Simulation summary

Cs2SnF6 in Fm-3m; DFT (PBEsol); VRH Poisson's ratio 0.311; polycrystalline longitudinal elastic wave velocity v_l 2.292 km s⁻¹; polycrystalline transverse sound velocity 1.200 km s⁻¹; θ_D from elastic constants 144.8 K
Cd₃BiCl₃ (cadmium bismuth chloride) in Pm; DFT (PBEsol); VRH Poisson's ratio 0.334; polycrystalline longitudinal elastic wave velocity v_l 2.130 km s⁻¹; polycrystalline transverse sound velocity 1.063 km s⁻¹; θ_D from elastic constants 112.9 K
antifluorite Li2S in Fm-3m; DFT (r2SCAN); VRH Poisson's ratio 0.175; polycrystalline longitudinal elastic wave velocity v_l 7.325 km s⁻¹; polycrystalline transverse sound velocity 4.596 km s⁻¹; θ_D from elastic constants 603.7 K
KCuF₆ (potassium copper fluoride) in R3̄; DFT (r2SCAN) (remark: doubtful: two programs disagree under PBEsol); VRH Poisson's ratio 0.311
Cr₆WSi (chromium tungsten silicide) in Pm3̄; DFT (PBEsol); VRH Poisson's ratio 0.319; polycrystalline longitudinal elastic wave velocity v_l 6.720 km s⁻¹; polycrystalline transverse sound velocity 3.462 km s⁻¹; θ_D from elastic constants 504.8 K
ordered RbMg₀.₅Zn₀.₅F₃ in Fm3̄m, at the lattice parameters of Rb₂MgCdF₆; DFT (PBEsol); VRH Poisson's ratio 0.243; polycrystalline longitudinal elastic wave velocity v_l 4.440 km s⁻¹; polycrystalline transverse sound velocity 2.588 km s⁻¹; θ_D from elastic constants 345.7 K
W-Ni compound WNi₃ in Pm3̄n; hybrid DFT (HSE06); VRH Poisson's ratio 0.369; polycrystalline longitudinal elastic wave velocity v_l 5.405 km s⁻¹; polycrystalline transverse sound velocity 2.461 km s⁻¹; θ_D from elastic constants 364.2 K
Nb-Rh-Al compound NbRh₄Al in F4̄3m; DFT (r2SCAN); VRH Poisson's ratio 0.354; polycrystalline longitudinal elastic wave velocity v_l 5.849 km s⁻¹; polycrystalline transverse sound velocity 2.780 km s⁻¹; θ_D from elastic constants 375.9 K
Li-Ni compound LiNi₂ in Fd3̄m; DFT (LDA); VRH Poisson's ratio 0.267; polycrystalline longitudinal elastic wave velocity v_l 6.470 km s⁻¹; polycrystalline transverse sound velocity 3.646 km s⁻¹; θ_D from elastic constants 537.2 K
Be-Ti-Ir-Al compound BeTiIrAl in F4̄3m; DFT (LDA); VRH Poisson's ratio 0.330; polycrystalline longitudinal elastic wave velocity v_l 5.819 km s⁻¹; polycrystalline transverse sound velocity 2.932 km s⁻¹; θ_D from elastic constants 418.3 K
Sr-Al compound Sr₃Al in P4/mmm; DFT (PBEsol) (remark: doubtful); VRH Poisson's ratio 0.242
SrO in P63/mmc; hybrid DFT (HSE06) (remark: doubtful); VRH Poisson's ratio 0.336; polycrystalline longitudinal elastic wave velocity v_l 5.137 km s⁻¹; vs experiment: SrO (Fm-3m): Poisson's ratio = 0.21; SrO (phase not stated): longitudinal speed of sound = 5.846 km/s (160 K, Hill average of single-crystal elastic constants)
BaSnS3 in Pm-3m, at 12 GPa; DFT (LDA); VRH Poisson's ratio 0.319; polycrystalline longitudinal elastic wave velocity v_l 5.915 km s⁻¹; polycrystalline transverse sound velocity 3.049 km s⁻¹; θ_D from elastic constants 364.9 K
YIn₂BiTe₄ (yttrium indium bismuth telluride) in P2/m; DFT (PBEsol); VRH Poisson's ratio 0.259; polycrystalline longitudinal elastic wave velocity v_l 3.039 km s⁻¹; polycrystalline transverse sound velocity 1.733 km s⁻¹; θ_D from elastic constants 180.1 K
Cs2NaCrF6 in Fm-3m; DFT (r2SCAN); VRH Poisson's ratio 0.289; polycrystalline longitudinal elastic wave velocity v_l 3.930 km s⁻¹; polycrystalline transverse sound velocity 2.140 km s⁻¹; θ_D from elastic constants 279.9 K
La-Ga compound LaGa₂ in Fd3̄m; DFT (PBEsol); VRH Poisson's ratio 0.249; polycrystalline longitudinal elastic wave velocity v_l 4.248 km s⁻¹; polycrystalline transverse sound velocity 2.455 km s⁻¹; θ_D from elastic constants 294.4 K